Simulation summary

When OsSi2 (osmium disilicide) [C2/m, no. 12] is calculated with r2SCAN+SOC (remark: The undoped crystal's own electrons and holes change the coefficient by 10 μV/K or more up to 10²⁰ per cm³ at 300 K, up to 10²⁰ at 600 K and up to 10²¹ at 900 K, and the second set's often at heavier doping and lower temperature too. Those values hang on the overlap, and on giving electrons and holes the same relaxation time. HSE06 gives these bands a gap of 0.24 eV), the undoped conductivity over relaxation time (third, 300 K) is 6.9 ×10¹⁸ per Ω m s, the undoped conductivity over relaxation time (third, 600 K) is 9.7 ×10¹⁸ per Ω m s and the undoped conductivity over relaxation time (third, 900 K) is 13 ×10¹⁸ per Ω m s. When La2CN3Cl [Cmmm, no. 65] is calculated with r2SCAN, the mean longitudinal polar phonon is 48 meV.